Calculated properties

Task: estimate the r²SCAN result for orthorhombic ZrNb2Ti3Ge2Si (Amm2, orthorhombic).
Answer: formation enthalpy -0.7 eV per atom

Q: What does LAK give for monoclinic ordered HgS0.75Te0.125Se0.125 (Pm, monoclinic) (remark: doubtful: it includes the strain energy of another functional's geometry)?
A: The formation enthalpy is 0.0 eV per atom.

Q: What does LAK give for cubic Cr3Al (Pm-3n, cubic)?
A: The formation enthalpy is 0.4 eV per atom.

Q: What does BEEF-vdW give for orthorhombic In2Se (Pnnm, orthorhombic) (remark: doubtful: it includes the strain energy of another functional's geometry)?
A: The formation enthalpy is -0.2 eV per atom.

Q: What does GGA-PBEsol give for K2InH5 (P4/mmm)?
A: The formation enthalpy is -0.1 eV per atom.

Q: What does r2SCAN+rVV10 give for Hf2ZrVN4 (Pmmm) (remark: doubtful: it includes the strain energy of another functional's geometry)?
A: The formation enthalpy is -1.9 eV per atom.

Task: estimate the HSE result for CsRbCu2H4 (F-43m).
Answer: formation enthalpy -0.1 eV per atom

Task: estimate the GGA-PBEsol result for monoclinic Ba2LuBiAu2Te6 (C2/m, monoclinic).
Answer: formation enthalpy -0.9 eV per atom

Q: What does GGA-PBEsol give for tetragonal ordered Ti0.8Zr0.2Fe (P4/mmm, tetragonal)?
A: The formation enthalpy is -0.4 eV per atom.

Q: What does r²SCAN give for orthorhombic Pt10PbGe (Pmmm, orthorhombic)?
A: The formation enthalpy is -0.1 eV per atom.

Task: estimate the PBEsol+SOC result for hexagonal LaAu3Al2 (P6/mmm, hexagonal) (remark: doubtful: it includes the strain energy of another functional's geometry).
Answer: formation enthalpy -0.6 eV per atom

Q: What does GGA-PBEsol give for monoclinic BeCd2SSe2 (Cm, monoclinic)?
A: The formation enthalpy is -0.7 eV per atom.

Task: estimate the rev-vdW-DF2 result for rhombohedral HfZrTaS6 (R3, rhombohedral).
Answer: formation enthalpy -1.5 eV per atom

Task: estimate the OFR2 result for B1 NbC.
Answer: formation enthalpy -0.7 eV per atom
Measurements on it find a formation enthalpy of -33.7 kcal/mol (cubic face-centered).

Q: What does GGA-PBEsol give for tetragonal Ta4AlSn (I422, tetragonal)?
A: The formation enthalpy is 0.1 eV per atom.

Q: What does GGA-PBEsol give for monoclinic ordered KI1.5Br0.5 (C2/m, monoclinic)?
A: The formation enthalpy is -1.2 eV per atom.

Q: What does HSE give for FeCoIn (I4mm) (remark: doubtful: it includes the strain energy of another functional's geometry)?
A: The formation enthalpy is 0.0 eV per atom.

Q: What does SCAN give for tetragonal Ba2Al2P2O (I4/mmm, tetragonal) (remark: doubtful: it includes the strain energy of another functional's geometry)?
A: The formation enthalpy is -1.3 eV per atom.

Q: What does r²SCAN give for monoclinic CsTlIn2Cl4 (P2/m, monoclinic)?
A: The formation enthalpy is -1.3 eV per atom.

Q: What does GGA-PBEsol give for hexagonal Mg3Y3RhCuZn (P-62m, hexagonal)?
A: The formation enthalpy is -0.4 eV per atom.

Q: What does AM05 give for monoclinic ordered Zn0.375Hg0.625Se0.5Te0.5 (Cm, monoclinic)?
A: The formation enthalpy is -0.3 eV per atom.

Task: estimate the GGA-PBEsol result for TlAsH4 (C2).
Answer: formation enthalpy 0.3 eV per atom

Q: What does PET-MAD-S 1.6 (machine-learned potential) give for rhombohedral SrPdBr6 (R-3m, rhombohedral)?
A: The formation enthalpy is -1.2 eV per atom.

Task: estimate the r2SCAN-L result for hexagonal ordered Zr1.5Ti1.5Ga (P-6m2, hexagonal).
Answer: formation enthalpy -0.3 eV per atom